| compound | case | functional | d_Ta–O (newly formed bond, final state) [Å] |
|---|---|---|---|
| hydroxylated α-Al2O3(0001) surface with 15.3 nm⁻² of bridging OH | reaction O-TaCl4* + H2O → O-TaCl3(OH)* + HCl (co-reactant's ligand exchange; following O-H* + TaCl5 → O-TaCl4* + HCl; the grafted Ta is bonded to one O and two OH of the surface), 1.37 nm² cell | r2SCAN+rVV10 | 1.92 |